## Ca₂Zn₃InGa₄ in P4̄m2
r2SCAN meta-GGA results
resistivity times mean free path along worst axis: 27.6 ×10⁻¹⁶ Ω m²

## Mn3Al2Ge in Cmmm
r2SCAN meta-GGA results
resistivity times mean free path along worst axis: 23.0 ×10⁻¹⁶ Ω m²

## CaAu₂In in P6₃/mmc
r2SCAN meta-GGA results
resistivity times mean free path along worst axis: 20.5 ×10⁻¹⁶ Ω m²

## Y₃Ag in Immm
r2SCAN meta-GGA results
resistivity times mean free path along worst axis: 20.4 ×10⁻¹⁶ Ω m²

## TiV2B4 in Immm
r2SCAN meta-GGA results
resistivity times mean free path along worst axis: 27.3 ×10⁻¹⁶ Ω m²

## La₈SnBi₄Te₃ in R3̄m
r2SCAN+rVV10 results
resistivity times mean free path along worst axis: 36.5 ×10⁻¹⁶ Ω m²

## Mo2Fe3B2 in Cmmm
r2SCAN meta-GGA results
resistivity times mean free path along worst axis: 17.3 ×10⁻¹⁶ Ω m²
spin polarisation of current: 54 %

## Y₂Pt₄SnGe₃ in P4̄m2
r2SCAN meta-GGA results
resistivity times mean free path along worst axis: 15.2 ×10⁻¹⁶ Ω m²

## Y4InN2S in P-6m2
r2SCAN meta-GGA results
resistivity times mean free path along worst axis: 121 ×10⁻¹⁶ Ω m²

## SrIr2Sb2 in C2/m
r2SCAN meta-GGA results
resistivity times mean free path along worst axis: 31.6 ×10⁻¹⁶ Ω m²

## Y₃Sc₄S₈ in C2/m
r2SCAN meta-GGA results
resistivity times mean free path along worst axis: 18.3 ×10⁻¹⁶ Ω m²

## Mg₂AgGa₃ in Pmm2
r2SCAN meta-GGA results
resistivity times mean free path along worst axis: 15.5 ×10⁻¹⁶ Ω m²

## Sr₄PdPt₂ in Cm
r2SCAN meta-GGA results
resistivity times mean free path along worst axis: 80.2 ×10⁻¹⁶ Ω m²

## Ag₆ZnIn in R3̄
r2SCAN meta-GGA results
resistivity times mean free path along worst axis: 11.5 ×10⁻¹⁶ Ω m²

## Ti₅Ru₆As in Immm
r2SCAN meta-GGA results
resistivity times mean free path along worst axis: 41.4 ×10⁻¹⁶ Ω m²

## V₁₄MoRu in P4/mmm
r2SCAN meta-GGA results
resistivity times mean free path along worst axis: 5.38 ×10⁻¹⁶ Ω m²
spin polarisation of current: -3 %

## niobium monophosphide (NbP) in P6̄m2
r2SCAN meta-GGA results
resistivity times mean free path along worst axis: 54.2 ×10⁻¹⁶ Ω m²

## BiMgAuTe₃ in P2₁/m
r2SCAN+rVV10 results
resistivity times mean free path along worst axis: 203 ×10⁻¹⁶ Ω m²

## Pd₁₂CuSn₃ in P4/mmm
r2SCAN meta-GGA results
resistivity times mean free path along worst axis: 20.6 ×10⁻¹⁶ Ω m²

## Sr₂CuAu₃Al₄ in P4̄m2
r2SCAN meta-GGA results
resistivity times mean free path along worst axis: 29.6 ×10⁻¹⁶ Ω m²

## TaNb₁₂Pd₃ in Pmmm
r2SCAN meta-GGA results
resistivity times mean free path along worst axis: 29.4 ×10⁻¹⁶ Ω m²

## CaMgAg2Al2 in P-3m1
r2SCAN meta-GGA results
resistivity times mean free path along worst axis: 23.2 ×10⁻¹⁶ Ω m²

## D019 Fe3Sn in P63/mmc
r2SCAN meta-GGA results
resistivity times mean free path along worst axis: 13.3 ×10⁻¹⁶ Ω m²
spin polarisation of current: 73 %

## Ta4V2Ge3C3 in C2/c
r2SCAN meta-GGA results
resistivity times mean free path along worst axis: 19.1 ×10⁻¹⁶ Ω m²